Calculated properties

Crystal	Symmetry	System	Method	Remark	Result
Ni(dmap) adsorbed on Ni(111)	-	dmap: 1-dimethylamino-2-propoxide	rev-vdW-DF2	-	net Bader charge on the adsorbate 0.01 e; work function change on adsorption (one adsorbate per 0.85 nm²) -1.78 eV; highest harmonic wavenumber of the adsorbate 3037 cm-1
Mo(C₆H₆)(CO)₃* dissociation into Mo(CO)₃* and C₆H₆* on Mo(110)	-	-	harmonic transition-state theory on RPBE//rev-vdW-DF2	it probably has a faster way to split; only an estimate, as no saddle converged	log10 of the forward rate constant in s⁻¹ (200 °C) 2.5; log10 of the forward rate constant in s⁻¹ (300 °C) 4.5; log10 of the forward rate constant in s⁻¹ (400 °C) 6.0; log10 of the backward rate constant in s⁻¹ (300 °C, per site at unit coverages) -1.3; log10 of the reaction probability per collision from the gas (300 °C) 0.0
a free-standing (100) film of 6 cation layers cut from monoclinic (P21/c) ZrO2	-	with 1 H2O taken up on each face per 28 Å² cell	LDA on r²SCAN+rVV10 geometries	not checked against measurements; sensitive to the arrangement of H	magnitude of the difference between its faces' vacuum levels 0.00 eV
calcium- and titanium-codoped wurtzite AlN, with 16.7% and 16.7% of cation sites occupied, respectively	-	(0001) film at 0% biaxial strain, one quasi-random Al32Ca8Ti8N48 cell	r²SCAN+rVV10	this method missed its lab check	optical permittivity perpendicular to c 5.17; optical permittivity along c 5.36
supported Al_2 cluster on bare β-phase Mo₂N(001)	-	lowest flat-lying form	DFT (PBEsol)	-	shortest Al-Al distance within the cluster 2.87 Å; shortest distance to a surface N atom 1.93 Å; net Bader charge on the cluster 1.18 e; net Hirshfeld spin moment on the cluster 0.0 μB; adhesion energy against the free cluster frozen in this shape (positive if bound) 6.58 eV
gas-phase dissociation Ta(NEtMe)3 → Ta(NEtMe)2 + NEtMe	-	-	B2GP-PLYP-D3(BJ)//ωB97X-D3(BJ)	not checked against measurements	bond dissociation energy at 0 K 3.78 eV
amorphous HfO2 between TiN(001) electrodes with 5.2 more O per nm²	-	O atom (bonded to 1 B at 1.42 Å, 1 Ti at 2.06 Å and 1 Hf at 2.12 Å; bonded to the added B; 1.9 Å into the amorphous HfO2 from the electrode's outer plane) at interstitial B (2.4 Å into the amorphous HfO2 from the electrode's outer plane) in a stack	PBEsol ΔSCF on r²SCAN geometries	atoms' shifts narrowly missed their lab check; one small model of the interface; the stack has a lower, rebuilt form; includes a wider rearrangement of the stack; the oxide's binding energies are probably too high	core-level O 1s binding energy (from the Fermi level, calibrated to one measured line) 531.64 eV
Ir	No. 225	isolated 0.41 nm thick (110) slab, 3 atomic layers, 300 K, current along [1-10]	PBEsol on rescaled r²SCAN geometries	not checked against measurements	ballistic conductance per width (Fermi level shifted by -0.2 eV) 7.92 G₀/nm; ballistic conductance per width (Fermi level shifted by -0.1 eV) 7.42 G₀/nm; ballistic conductance per width (Fermi level shifted by +0.1 eV) 12.1 G₀/nm; ballistic conductance per width (Fermi level shifted by +0.2 eV) 12.3 G₀/nm
gaseous VO(OiPr)	-	name: isopropoxooxovanadium	B2GP-PLYP-D3(BJ)//ωB97X-D3(BJ)	the singlet is spin-contaminated, so the true gap is probably about twice this	electronic energy of the singlet relative to the triplet 0.34 eV
clean (0001) surface of ruthenium	-	reaction Hf(NEtMe)4 → Hf(NEtMe)3* + NEtMe* (Hf(NEtMe)4 = tetrakis(ethylmethylamido)hafnium) at a full inhibitor layer of acetic acid (bound by AcOH → C2H3O2* + ½ H2; 7.6 per nm²), less one molecule per cell,, 1.57 nm² cell	optB88-vdW//r²SCAN+rVV10	not checked against measurements; from a constrained structure, not a true saddle	transition-state energy (relative to the separated reactants) 2.96 eV; activation barrier (from the adsorbed state) 3.90 eV; shift of the transition-state energy by the inhibitor (inhibited less uninhibited surface, each at its best site) 5.27 eV
α-cristobalite SiO2(101) with 4.9 single silanols per nm²	-	reaction O-SiH2(NEt2)* + NH2 → O-SiH(NEt2)* + NH3 (hydrogen abstraction by a radical; following O-H* + SiH2(NEt2)2 → O-SiH2(NEt2)* + HNEt2; the grafted Si is bonded to one O of the surface), 1.63 nm² cell	transition-state theory on HSE06-D3(BJ)//r²SCAN+rVV10	not checked against measurements; depends by tenths of an eV on whether the radical is hydrogen-bonded; depends on whether the radical takes a hydrogen bond	log10 of the rate of crossing the barrier in s⁻¹ (from the gas at 1 Torr, per free site, 200 °C) 4.6; log10 of the rate of crossing the barrier in s⁻¹ (from the gas at 1 Torr, per free site, 300 °C) 4.2; log10 of the rate of crossing the barrier in s⁻¹ (from the gas at 1 Torr, per free site, 400 °C) 3.9; log10 of the rate constant of crossing the barrier in s⁻¹ (from the adsorbed state, 100 °C) 11.0; log10 of the rate constant of crossing the barrier in s⁻¹ (from the adsorbed state, 200 °C) 11.2; log10 of the rate constant of crossing the barrier in s⁻¹ (from the adsorbed state, 300 °C) 11.3
an isolated pair of neutral Lu and Au atoms	-	lowest electronic state found, relative to the separate atoms	scalar-relativistic LDA	not checked against measurements	interaction energy (1 Å apart) 287.0 eV; interaction energy (1.1 Å apart) 176.0 eV; interaction energy (1.2 Å apart) 109.4 eV; interaction energy (1.3 Å apart) 68.45 eV; interaction energy (1.4 Å apart) 42.50 eV; interaction energy (1.5 Å apart) 25.92 eV
perovskite SrTiO3 with 3 Ba for Sr in 4 formula units	-	lowest arrangement found, (111) film clamped to the lattice of SrRuO3, space group Pm, pseudocubic axes a ≤ b ≤ c	DFT-LDA	not checked against measurements; for one orientation of the dopants; omits the quantum motion that keeps real SrTiO3 non-polar; includes local shifts around the defects	mean polar displacement of Ti along a 0.037 Å; mean polar displacement of Ti along b 0.044 Å; mean polar displacement of Ti along c 0.044 Å
O-deficient site (V_O) with added N close to the a-HfO₂/a-In₃GaZn₂O₈ interface	-	0.5 Å into the amorphous In3GaZn2O8 from interface 1	HISS	one site in one model; the glass itself may hold the carrier; includes a wider rearrangement of the stack; the same calculation in HSE06 missed its lab check	transition level above valence band of amorphous In3GaZn2O8 (0/-1) 2.61 eV
Au(111) surface	-	-	DFT (PBEsol)	-	work function 5.23 eV
the aqueous cleavage of the Si-Si bond of Si(OH)F2-SiH3 (a cluster model of silicon) by F⁻	-	3 further explicit waters, etchant at 1 mol/L, an alternative to the lowest path found, associative path	ωB97M-V/SMD//B3LYP-D4	this method missed its lab check	Gibbs energy barrier at 25 °C (largest rise from the reactants or any minimum reached first) 72.4 kJ/mol
Si(100)-(2×1), with one H on each dimer atom, then modified (H replaced by Br: 6.8 per nm²)	-	recoil ejection of Br from the surface, kick along the outward normal to the Br atom, which has 1 Br-Si bond to the surface and is outermost, 1.18 nm² cell at 0 K	r²SCAN molecular dynamics	this method missed its lab check on differences between elements' cohesive energies; from the kinematics of one elastic head-on hit from behind, so not a sputtering threshold	minimum He ion energy to give the threshold recoil 26.2 eV; minimum Ne ion energy to give the threshold recoil 7.39 eV; minimum Ar ion energy to give the threshold recoil 5.36 eV; minimum Kr ion energy to give the threshold recoil 4.76 eV; minimum Xe ion energy to give the threshold recoil 5.06 eV; minimum electron energy to give the threshold recoil 151 keV
bond-breaking step that turns adsorbed HCHO into adsorbed CH₂ plus oxygen adatom on N/Ti-terminated TiN(100)	-	-	r²SCAN+rVV10//rev-vdW-DF2	the same calculation in rev-vdW-DF2 missed its lab check; the barrier may be too low, as DFT didn't follow the whole path	activation barrier from the adsorbed reactant 1.07 eV; energy of the transition state relative to the gas-phase reactant -0.59 eV
bixbyite In2O3	Ia-3	Sn migration by the vacancy mechanism, path: the lowest for long-range travel, on In's site, paired with a vacancy of In, charge -2	DFT (PBEsol)	a rival form or path lies close; not checked against measurements	lowest principal value of the saddle's elastic dipole less the ground state's orientation average (positive if it expands the crystal) -5.4 eV; middle principal value of the saddle's elastic dipole less the ground state's orientation average (positive if it expands the crystal) 2.0 eV; highest principal value of the saddle's elastic dipole less the ground state's orientation average (positive if it expands the crystal) 6.4 eV
the gas-phase oxidative addition Rh(C2H4)Cp + H2O → RhH(C2H4)Cp(OH)	-	-	ωB97M-V//ωB97X-D3(BJ)	this method missed its lab check on activation energies	activation enthalpy at 298 K (from separated reactants, singlet path) 35.4 kJ/mol
GaN	-	nitrogen–gallium divacancy, charge -1, spin 1/2, about C1 symmetry, nucleus: Ga with 4 N at 1.95 Å, 3.49 Å from the atom with the most spin	hybrid DFT (HSE06)	-	quadrupole coupling eQVzz/h of ⁶⁹Ga 1.70 MHz; field-gradient asymmetry η 0.83; net spin on the atom (in its Voronoi cell) -0.002 electrons; net p spin on the atom (in its PAW sphere) -0.001 electrons
a-HfO₂, surface OH number density = 6.7 per nm²	-	etch step *Hf + *OH + HBr(g) → *Hf-Br + H2O(g) (HBr turning OH into H2O), 1.19 nm² cell	r²SCAN+rVV10	one patch of a glass that a learned potential made	length of the new Hf-Br bond in the product 2.67 Å
amorphous InGaZnO4 (cooled at 3 K/ps)	-	H atom (of a hydroxyl; nearest O at 0.997 and 1.60 Å; its O has Zn at 1.88 Å (which has 4 O), In at 2.20 Å (6 O)) at an O vacancy holding two H (charge +2; as one H on metal and a hydroxyl; the missing O was bonded to 1 In, 1 Ga and 2 Zn; nearest metals Ga at 1.9 Å, Zn at 2.1 Å, Zn at 2.5 Å, In at 2.6 Å and Ga at 3.5 Å)	LAK on r²SCAN geometries	such values missed their lab check, which had only other elements; a learned potential made the glass; includes a lasting rearrangement of the glass	quadrupole coupling C_Q of ²H 0.193 MHz; field-gradient asymmetry η 0.05
zinc-blende Al₀.₇₅Sc₀.₂₅N doped with 18.8% Mg on the cation sublattice and compensated by 6.25% vacancies on the N sublattice	-	stress-free, one quasi-random Al27Sc12Mg9N45 cell	r²SCAN+rVV10	not checked against measurements	lattice constant a 4.581 Å